Calculated properties

monoclinic hafnium oxide, nearest-neighbor H_i–F_O pair, 3-fold Hf-coordinated O site, mean distance 2.08 Å, total magnetic moment 0 μB for q = +2 and 1 μB for q = +1
functional: DD-r2SCAN
remark: one charge is never the lowest (negative U); the pair isn't bound at some charges; from an extrapolated curve; such values missed their lab check
E(q = +1, Req of q = +2) − E(q = +1, Req of q = +1): 1.03 eV
electron–phonon coupling strength (Huang–Rhys factor) in charge state +1, from the geometry of charge state +2: 28